Simulation summary

Calculations on InCuTi (P6$_3$/mmc) with MACE-MPA-0 (machine-learned potential) (remark: without LO-TO splitting) yield a top zone-centre optical mode of 207 1/cm.

With HSE12s, we obtain for tetragonal BiKF4 (I4_1/amd) a softest optical mode frequency at q = 0 (negative if unstable) of -121.1 1/cm.

Calculations on InMg$_3$N$_3$ (P4/mmm) with HSE06 yield a cell volume per atom of 12.6 Å³ per atom.

With r2SCAN, we obtain for PbNa$_2$OTe (P4/mmm) (lattice fixed to that of Na$_2$CdOTe) (remark: doubtful) a k at 193 nm of 1.693.

Calculations on GaCu$_5$ (Cmmm) with SevenNet-0 (machine-learned potential) yield a cell volume per atom of 12.3 Å³ per atom.

With rev-vdW-DF2, we obtain for SnCuRhMg (F$\bar{4}$3m) a formation energy from the elements of -0.32 eV atom⁻¹.

Experiment gives unstrained ZnS (2H, P63mc) a band gap of 3.91 eV (2 K, gap at Gamma). With r2SCAN, we obtain for wurtzite zinc(II) sulfide (P6$_3$mc) (+2.25% shear deformation between [0001] and [1$\bar{1}$00]) a theoretical energy gap of 2.75 eV.

Calculations on LaAuOS (Cmme) with WC yield a CBM effective mass of 0.36 m₀.

When InBi (P4/nmm) is measured, the thermal conductivity is 0.011 W/(cm K). Calculations on indium monobismuthide (F$\bar{4}$3m) with PET-OMat-S (machine-learned potential) yield an average κ$_L$ at 300 K of 4.622 W m-1 K-1 and an average lattice thermal conductivity of the isotopically pure crystal at 300 K of 4.625 W m-1 K-1.

With AM05, we obtain for Sc$_2$CdSe$_4$ (P$\bar{4}$2m) (lattice fixed to that of CdGa$_2$Se$_4$) a theoretical direct band gap of 1.696 eV.

Calculations on TiHf$_2$Li (P4/mmm) with HSE06 (remark: without LO-TO splitting) yield a top zone-centre optical mode of 374 1/cm.

Calculations on Ga$_2$InZn$_3$Pd$_3$Rh$_3$ (Cmm2) (under an applied pressure of 8 GPa) with r2SCAN (remark: without LO-TO splitting) yield a top zone-centre optical mode of 256 1/cm.

Calculations on AlIn$_2$N$_3$ (P$\bar{3}$m1) (biaxially strained by -2.4% in the (0001) plane) with PBEsol yield a cell volume per atom of 10.7 Å³ per atom.

Calculations on Cs$_2$SeCl$_4$Br$_2$ (I4/mmm) (+3% biaxial strain in (001), no Poisson relaxation) with r2SCAN yield a static dielectric constant ε$_0$ of 7.4.

Calculations on GaInAsSb (P4mm) (biaxially strained by -0.75% in the (001) plane) with optPBE-vdW yield a cell volume per atom of 27.3 Å³ per atom.

Calculations on silicon monophosphide (P$\bar{3}$m1) (biaxially strained by +2% in the (0001) plane) with optB88-vdW yield a total energy per atom referenced to zero strain of 9.079 meV atom⁻¹ and an average in-plane normal stress (+ tensile, − compressive) of 3.369 GPa.

With HSE06, we obtain for ZnAuHfMg (F$\bar{4}$3m) (remark: without LO-TO splitting) a top zone-centre optical mode of 246 1/cm.

Calculations on AuRb$_5$O$_2$Te (P4/mmm) with r2SCAN yield a cell volume per atom of 33.9 Å³ per atom.

With LDA, we obtain for Sn$_3$Se$_4$Te$_2$ (P3m1) a cell volume per atom of 26.3 Å³ per atom.

Calculations on Sn$_3$NbS$_8$ (P$\bar{3}$m1) with r2SCAN+D3(BJ) yield an electronic density of states near the Fermi level (within about 0.4 eV) of 0.287 states/eV per atom and a maximum zone-centre vibrational frequency of the computational cell of 342.2 1/cm.

Calculations on lanthanum fluoroselenide (R$\bar{3}$m) with SevenNet-0 (machine-learned potential) yield a bulk modulus of 63 GPa.

Calculations on Ni3Sn2Pb (R32) with r2SCAN yield an electronic density of states near the Fermi level (within about 0.4 eV) of 0.503 states/eV per atom.

With HSE06+D3(BJ), we obtain for W2MoS5Te (P3m1) (remark: doubtful: it includes the strain energy of another functional's geometry) a formation energy from the elements of -0.78 eV atom⁻¹.

With PET-OMAD-S (machine-learned potential), we obtain for SrAgZnGa2 (I-4m2) a cell volume per atom of 20.5 Å³ per atom.